Computed values

GaIn3Zn4Mg2O12 [Pm] by MACE-MPA-0+D3(BJ) (machine-learned potential) -> atomic volume 13 A^3/atom
Nb8Pd [I4/mmm] by MACE-MPA-0 (machine-learned potential) -> atomic volume 18 A^3/atom